First-principles data

(100) Nb$_2$In$_5$ surface in P4/mbm, #127, 5.0 Å film; rev-vdW-DF2; work function Φ 4.54 eV
Hf$_5$Ge$_3$ in P6$_3$/mcm, #193, Ti$_{Hf}$ (8-fold site), 10% Ti; MS0; density of states N(E) averaged over approximately E$_F$ ± 0.4 eV 0.484 states/eV per atom